DFT results

Compound; Space group; Theory; Result; measured
CaGeN2; No. 19; LDA; density 4.69 g/cm³; -
RbSCN; No. 129; r2SCAN+rVV10; "density 2.51 g/cm³; energy above competing phases 37 meV/atom; cohesive energy 4.63 eV/atom"; -
Na2CuAs; No. 63; r2SCAN; "density 3.70 g/cm³; energy above competing phases -30 meV/atom; cohesive energy 2.70 eV/atom"; -
LiB; P63/mmc; r2SCAN+rVV10; "density 1.37 g/cm³; cohesive energy 4.17 eV/atom; states at Fermi level 0.174 per eV per atom"; -
NaCl-type YbTe; -; r2SCAN+rVV10; "density 8.27 g/cm³; cohesive energy 4.21 eV/atom; states at Fermi level 0.44 per eV per atom"; -
SrAu2O2; No. 141; r2SCAN; "density 9.73 g/cm³; energy above competing phases 158 meV/atom; cohesive energy 4.10 eV/atom"; -
ScTa3C4; No. 221; PBEsol; "density 11.93 g/cm³; states at Fermi level 0.27 per eV per atom"; -
Li2MgF4; Cmmm; rev-vdW-DF2; "density 2.60 g/cm³; energy above competing phases 73 meV/atom"; -
ThGe; Fm-3m; r2SCAN+rVV10; "density 9.04 g/cm³; cohesive energy 6.11 eV/atom; states at Fermi level 0.238 per eV per atom"; density = 9.17 g/cm³ (NaCl type, X-ray)
Hg2SCN; No. 12; optB88-vdW; density 6.75 g/cm³; -
Li5Ru2Al4; No. 166; r2SCAN; "density 3.61 g/cm³; energy above competing phases 82 meV/atom; cohesive energy 3.51 eV/atom; states at Fermi level 0.43 per eV per atom"; -
marcasite-type FeP2; No. 58; r2SCAN; "density 5.19 g/cm³; energy above competing phases -38 meV/atom; cohesive energy 4.25 eV/atom"; density = 5.11 g/cm³ (loellingite, 298 K)
Li3Pd4Pb; P4/mmm; PBEsol; "density 9.43 g/cm³; states at Fermi level 0.28 per eV per atom"; -
HgTeO3; No. 62; r2SCAN; "density 7.76 g/cm³; cohesive energy 3.06 eV/atom"; HgTeO3 (phase not stated): density = 7.66 g/cm³
Sc3Nb2Sn3B; No. 193; r2SCAN; "density 6.56 g/cm³; cohesive energy 5.07 eV/atom; states at Fermi level 0.643 per eV per atom"; -
Zr3I2Br4; No. 8; rev-vdW-DF2; "density 5.79 g/cm³; energy above competing phases 13 meV/atom"; -
IrAl2Ge3; No. 108; PBEsol; "density 7.56 g/cm³; states at Fermi level 0.43 per eV per atom"; -
Y3O4Br; No. 166; r2SCAN; "density 5.16 g/cm³; energy above competing phases 76 meV/atom; cohesive energy 6.69 eV/atom"; -
NaCa3Rh3H12; No. 166; r2SCAN; "density 3.35 g/cm³; energy above competing phases 857 meV/atom; cohesive energy 2.48 eV/atom; states at Fermi level 0.24 per eV per atom"; -
LiSr2Ge6; No. 8; r2SCAN; "density 4.77 g/cm³; cohesive energy 3.47 eV/atom; states at Fermi level 0.529 per eV per atom"; -
KVO3; No. 99; r2SCAN+rVV10; "density 3.56 g/cm³; energy above competing phases 67 meV/atom; cohesive energy 5.38 eV/atom"; KVO3 (orthorhombic, Pbcm): density = 2.9 g/cm³ (directly measured)
SbTe3; No. 166; optB86b-vdW; "density 6.45 g/cm³; states at Fermi level 0.00 per eV per atom"; -
Zn2Pt3O8; C2/m; r2SCAN; "density 9.32 g/cm³; energy above competing phases 40 meV/atom; cohesive energy 4.20 eV/atom"; -
CuPSe; Cmc21; r2SCAN; "density 4.98 g/cm³; cohesive energy 3.44 eV/atom"; -
cristobalite-like BPO4; -; r2SCAN; "density 2.79 g/cm³; energy above competing phases -180 meV/atom; cohesive energy 5.94 eV/atom"; density = 2.81 g/cm³
MgZnGeSe4; No. 82; r2SCAN+rVV10; "density 4.45 g/cm³; energy above competing phases 36 meV/atom; cohesive energy 3.38 eV/atom"; -
K2PdI2Br4; No. 12; r2SCAN+rVV10; "density 4.29 g/cm³; energy above competing phases 31 meV/atom; cohesive energy 2.69 eV/atom"; -
CeTh2O6; Immm; r2SCAN; "density 9.07 g/cm³; energy above competing phases 7 meV/atom; cohesive energy 7.68 eV/atom"; -
Li2Rh3Bi3; P63/mcm; PBE; "density 10.09 g/cm³; energy above competing phases 20 meV/atom; cohesive energy 3.76 eV/atom; states at Fermi level 0.38 per eV per atom"; -
Lu4Ir2Sb3; No. 164; r2SCAN; "density 10.59 g/cm³; energy above competing phases 102 meV/atom; cohesive energy 5.35 eV/atom; states at Fermi level 0.36 per eV per atom"; -
Ba3Te2O9; P63/mmc; r2SCAN; "density 6.27 g/cm³; energy above competing phases -13 meV/atom; cohesive energy 4.74 eV/atom"; -
Zr2PI2; No. 164; r2SCAN+rVV10; "density 5.83 g/cm³; energy above competing phases -49 meV/atom; cohesive energy 5.03 eV/atom; states at Fermi level 0.23 per eV per atom"; -